DFT results

Formula	Symmetry	System	Functional	Result
stannite MnCu2GeTe4	-	-	r²SCAN+DMFT at 600 K with a fixed double counting, paramagnetic	paramagnetic DMFT band gap 0.0 eV; largest instantaneous local magnetic moment along one axis from DMFT 4.51 μ_B; largest PM-state long-lived site magnetic moment along one axis calculated with DMFT 4.46 μ_B
Pb3Na2S4	C2/c	-	r²SCAN+rVV10	volumetric mass density 4.66 g/cm^3; E_compound − E_competing phases 107 meV atom⁻¹; cohesive energy 3.41 eV atom⁻¹
Nb2HfC2	Immm	-	PBEsol+DMFT at 600 K with a fixed double counting, paramagnetic	paramagnetic DMFT band gap 0.0 eV; correlation-induced mass enhancement calculated with DMFT 1.06; electronic specific heat coefficient γ per formula unit from dynamical mean-field theory 3.5 mJ/(mol K²); largest instantaneous local magnetic moment along one axis from DMFT 1.68 μ_B; largest PM-state long-lived site magnetic moment along one axis calculated with DMFT 0.08 μ_B
In2Ti2N	P63/mmc	-	DFT-r2SCAN	formation enthalpy -0.9 eV atom⁻¹
PbNaRbO3	C2/c	(110) surface plane	r²SCAN+rVV10	ionization energy 4.5 eV
(HI)(I2)	P21/c	-	DFT-HSE06	computed energy band gap 2.3 eV
Si3As4	P-43m	-	r²SCAN+rVV10	shear modulus 47 GPa; E-modulus 115 GPa
anti-K2NiF4-type Ca4P2O	-	-	DFT-r2SCAN	compression modulus 67 GPa
Fe7Ni5	C2/m	-	DFT-r2SCAN	magnetization M 1.9 Bohr magnetons per atom
bcc SF6	Im-3m	-	diffusion Monte Carlo on cohesion (with LDA's fixed nodes)	DMC cohesive energy 3.00 eV atom⁻¹
NaFe4B4	P42/n	-	DFT-r2SCAN	magnetization μ_0M (r2SCAN) 0.00 T
GaCu2BSe4	I-4	-	DFT-r2SCAN	compression modulus 81 GPa
Cu3PSe3S	Cm	-	a photovoltaic cell's simulation (drift-diffusion, with HSE06's gap and AMSET on r²SCAN's bands)	power conversion efficiency under 638 nm laser illumination 42.7 %; fill factor under 638 nm laser illumination 83 %; short-circuit current density J_sc normalized to laser irradiance at 638 nm 511 mA/W; Voc (638 nm laser) 1.00 V
CoFeB2	Pmn21	double counting: fixed, bands: pbesol, kelvin: 600	PBEsol+DMFT at 600 K with a fixed double counting, paramagnetic	paramagnetic DMFT band gap 0.0 eV; correlation-induced mass enhancement calculated with DMFT 2.17; electronic specific heat coefficient γ per formula unit from dynamical mean-field theory 23.2 mJ/(mol K²); largest PM-state long-lived site magnetic moment along one axis calculated with DMFT 0.86 μ_B; largest instantaneous local magnetic moment along one axis from DMFT 1.88 μ_B
PtLa2BaO5	P4/mbm	-	DFT-r2SCAN	shear modulus 50 GPa; E-modulus 133 GPa
Rh6Pb2B	Fm-3m	-	DFT-r2SCAN	compression modulus 201 GPa